Within DD-RSH-CAM, As on Se's site in MgZnSe2 (P-4m2) (an ordered alloy) is found to have a distance from the As atom to its nearest neighbour, Zn (charge 0) of 2.44 Å and a displacement of the As atom from the lattice site (charge 0) of 0.14 Å.